Calculated properties

compound	symmetry	case	method	result
Mn3Co4Ga	R-3m	(11-20) surface, slab: large	learned potential, on a structure that it relaxed and DFT didn't	C adsorption energy from a machine-learned potential (geometry optimized with that potential, not DFT) 1.307 eV
tetragonal FeCo2Ge	P4/mmm, no. 123	(111) surface plane, slab: large	learned potential, on a structure that it relaxed and DFT didn't	C adsorption energy from a machine-learned potential (geometry optimized with that potential, not DFT) 2.43 eV; O adsorption energy from a machine-learned potential (geometry optimized with that potential, not DFT) 0.03 eV; E_ads(C) − E_ads(O) from an MLIP (MLIP-relaxed structure, no DFT relaxation) 2.399 eV
Chevrel phase Mo6InSe8	R-3, no. 148	(10-11) surface plane, slab: large	learned potential, on a structure that it relaxed and DFT didn't	C adsorption energy from a machine-learned potential (geometry optimized with that potential, not DFT) 4.71 eV; O adsorption energy from a machine-learned potential (geometry optimized with that potential, not DFT) 1.98 eV; E_ads(C) − E_ads(O) from an MLIP (MLIP-relaxed structure, no DFT relaxation) 2.722 eV